Computed values

initially bare m-HfO2(-111) at an oxygen replacement density of 3.1 nm⁻², with 2 F taking the place of each O, 1.31 nm² cell
functional: r2SCAN+rVV10
remark: from a provisional projection
mean ICOHP for F-Hf pairs where the added F binds to 2 Hf: -3.72 eV
avg. F-Hf bond order from ICOBI, added F on 2 Hf: 0.39